Computed values

InAlP2 (P-4m2), Y on Al's site
functional: DD-RSH-CAM
shortest Y–P separation, defect charge 0: 2.67 angstrom
off-centre displacement of the Y atom at charge 0: 0.01 angstrom